Crystal; Symmetry; System; Theory; Remark; Result
monoclinic Ta2MoReS8; Cm; -; vdW-DF; doubtful: it includes the strain energy of another functional's geometry; enthalpy of formation -1.0 eV per atom
trigonal AlBN2; P3m1; (11-20) facet, 8.6 Å thick film; DFT-LDA; -; electron affinity 2.7 eV
monoclinic HfSnS2Se2; Cm; ultrathin sheet, 1L nanosheet; PBE+D3(BJ); -; cleavage energy E_cl 0.4 J/m2
monoclinic HgZn5Te6; Cm; (010) facet, 19.5 Å thick film; HSE06@PBE; -; electron affinity 3.6 eV
Ti2CrN3; Immm; -; DFT-LDA; -; "density of states N(E) averaged over approximately E_F ± 0.4 eV 0.402 states/eV per atom; spin polarization around the Fermi energy -6.19 %; highest spin moment of any atom 2.197 μB"
monoclinic HfZr2TiSi4; Pm; -; DFT (PBE); -; enthalpy of formation -0.9 eV per atom
HfZr2N3; Pmmn; -; MACE-MPA-0 (machine-learned potential); without LO-TO splitting; highest Γ-point phonon frequency 478 cm-1
cubic Rb2Se; -; (110) facet, 5.7 Å thick film; r2SCAN+D3(BJ)-ATM; -; surface energy γ 0.3 J/m2
trigonal Mg2ZnS3; P-3m1; (11-20) facet, 3.6 Å thick film; DFT (PBEsol); -; electron affinity 3.5 eV
CuPt-ordered InGaSb2; R3m; (11-20) surface, 4.5 Å film; PBE+D3; doubtful: it includes the strain energy of another functional's geometry; surface energy γ 0.4 J/m2
monoclinic Mg2CdO3; P21/m; -; r2SCAN meta-GGA; -; calculated E_g 2.6 eV
HfZr3O8; Pmm2; V substituting for Zr (site 2 of 2), 1 in 6; RPBE; -; "cell spin magnetic moment 1 μB; highest spin moment of any atom 0.933 μB"
rhombohedral HfTa; R-3m; (11-20) facet, 6.1 Å thick film; r2SCAN meta-GGA; doubtful: it includes the strain energy of another functional's geometry; surface energy γ 2.0 J/m2
trigonal Na2PdC2; P-3m1; Ga at the C position (Ga(C)), biaxially strained by -2% in the ordered crystal's own (0001) plane, 1 out of 12; DFT (PBEsol); -; "cell spin magnetic moment 0.999 μB; highest spin moment of any atom 0.253 μB"
HfVN2; P-6m2; (11-20) surface, 8.8 Å film; DFT (PBEsol); -; surface energy γ 2.3 J/m2
MoReS4; Pm; sheet, 1 layer; PBE+D3(BJ); -; "average nearest-neighbour interatomic distance 2.389 Å; geometric thickness (center to center of the outermost atoms) 3.305 Å; cell length a 3.100 Å; lattice constant b 5.493 Å"
MoSSe; -; ultrathin sheet; DFT (PBEsol); -; electron affinity 4.0 eV
rhombohedral BiSbSe2Te; R3m; ultrathin sheet, 3-layer slab; r2SCAN+D3(BJ); doubtful; ionisation energy 5.4 eV
rhombohedral AlIn3O6; R3; -; MACE-MPA-0 (machine-learned potential); -; "G_H 75.54 GPa; VRH-averaged elastic modulus E 196.6 GPa; C11 295.7 GPa; C12 138.8 GPa; C13 100.5 GPa; C33 234.3 GPa"
tetragonal CoNi4Si10; I4/mmm; As at the Si position (As(Si)) (site 3 of 3), doped with 10% arsenic; TPSS; -; density of states N(E) averaged over approximately E_F ± 0.4 eV 0.308 states/eV per atom
SnGe3Si2N8; Pm; neutral N vacancy (site 8 of 8), 28-atom cell; DFT (PBE); -; "mean outward displacement of first-shell atoms from the defect site -0.042 Å; largest host-atom relaxation distance 0.180 Å"
Ca2CuO2Br2; -; neutral Br vacancy (V(Br)) in a sheet, relative to the pure elements, supercell of 28 atoms; r2SCAN meta-GGA; doubtful; defect formation energy 2.8 eV
monoclinic In2GaSe3; Cm; -; PET-OMat-S+D3(BJ) (machine-learned potential); -; mean atomic volume 28 Å^3/atom
RbScO2; R-3m; -; DFT (PBE); -; calculated minimum direct band gap 3.611 eV
monoclinic HfZrSe4; P21/m; -; PBE+D3(BJ); -; mean atomic volume 24 Å^3/atom
Ca2N; R-3m; (11-20) surface, 3.6 Å film; WC; -; density of states N(E) averaged over approximately E_F ± 0.2 eV 0.379 states/eV per atom
orthorhombic GeSi2N4; Imma; C at the N position (C(N)) (next to 1 Ge and 3 Si), 1/16 substitution; r2SCAN meta-GGA; -; substitution energy E_sub 3.9 eV
orthorhombic SnO2; Cmmm; neutral Sn vacancy (V(Sn)) (site 2 of 2), 24-atom simulation cell, -2.4% equibiaxial strain parallel to (110); DFT-LDA; -; "cell spin magnetic moment 3.926 μB; highest spin moment of any atom 0.405 μB"
orthorhombic CaSnO3; -; (001) facet, 5.6 Å thick film; DFT (PBE); -; surface energy γ 1.0 J/m2
monoclinic Hf3TiSe8; P2/m; neutral interstitial Hf (Hf(i)), relative to the pure elements, supercell of 24 atoms; SevenNet-l3i5+D3(BJ) (machine-learned potential); -; defect formation energy -2.0 eV
monoclinic TiVSi4; P21/m; W at the vanadium position (W(V)), 1/4 substitution; r2SCAN meta-GGA; -; density of states N(E) averaged over approximately E_F ± 0.4 eV 0.449 states/eV per atom
monoclinic Nb2AsP; Pc; (010) facet, 14.5 Å thick film; DFT (PBE); -; ionisation energy 4.0 eV